Calculated properties

At the r2SCAN+rVV10 level, BCl3 on AlN(10-10) with each top-layer Al capped by one F and each top-layer N by one H (coverage 1.08 per nm², intact) (remark: at best metastable, as a reacted form is lower in r2SCAN+rVV10) shows a d_min(B_ads···F_surf), nonbonded of 2.76 Å and a largest change in boron-chlorine bond length on adsorption of 0.011 Å.